Calculated properties

compound, space group, theory, remark, ΔE_mix vs. P63/m V3S4 and P63/m Fe3S4 [meV/atom]
Fe5VS8, Pm, SCAN+rVV10, doubtful: it includes the strain energy of another functional's geometry, 36.91